crystal & case & method & remark & log10 of the ZPE-corrected forward rate constant in s⁻¹ at 125 °C & log10 of the ZPE-corrected forward rate constant in s⁻¹ at 400 °C & zero-point-corrected log10 of the reverse reaction rate in s⁻¹ at 125 °C & zero-point-corrected log10 of the reverse reaction rate in s⁻¹ at 400 °C \\
\hline
O vacancy near the SiO2/4H-SiC interface on the polar basal-plane faces & 3.1 Å into the amorphous SiO2 from interface 1, the Si face, (0001), of 4H-SiC against SiO2, total charge 0, reaction: Si-Si + H2 → Si-H + H-Si & r2SCAN + transition-state theory with a kT/h prefactor & one path at one site in one model; not checked against measurements & -7.3 & 1.2 & -17.0 & -4.5 \\
a Si dangling bond (backed by three O) near the interface of SiO2 on Si0.75Ge0.25(001) strained to Si & 3.6 Å into the amorphous SiO2 from interface 2, total charge 0, reaction: Si• + HCl → Si-Cl + H & HISS + transition-state theory with a kT/h prefactor & one path at one site in one model; the released atom ends up bonded, not free; an end point may not be fully relaxed; not checked against measurements & 6.6 & 9.4 & -9.6 & -0.2 \\
a Si dangling bond (backed by three O) near the interface of SiO2 on Si(111) & 4.8 Å into the amorphous SiO2 from interface 2, total charge 0, reaction: Si• + H2 → Si-H + H & LC-ωPBE + transition-state theory with a kT/h prefactor & one path at one site in one model; the same calculation in HSE06 missed its lab check & 9.1 & 10.9 & 9.1 & 10.9 \\